DFT results

CoFe₂Rh in P4/mmm, #123 / r2SCAN / formation energy from the elements: -0.2 eV/atom
ordered Ge₃Sb₁.₅As₀.₅ in R3m, #160, temperature: 300 / Boltzmann equation in PET-MAD, on a structure that the potential relaxed and DFT didn't (remark: without scattering by electrons; metallic, and in good metals electrons carry most of the heat; the lattice part leaves out scattering by electrons, so may be too high) / directionally averaged lattice contribution to the thermal conductivity at 300 K (MLFF + BTE): 12.86 W/m-K / orientation-averaged phonon thermal conductivity at 300 K excluding phonon-isotope scattering (BTE with MLIP force constants): 13.67 W/m-K
Cl₅ErRb₂ in Pnma, #62 / r²SCAN+rVV10 / B_0: 19 GPa
AsCs₃Te₃ in C2/c, #15 / r²SCAN+rVV10 / B_0: 13 GPa